Calculated properties

TaNb3P4 in Pmm2, neutral P vacancy (site 2 of 4), 32-atom cell
functional: DFT-PBE
average outward displacement of the defect's nearest neighbors: 0.007 Å
maximum host-atom displacement: 0.058 Å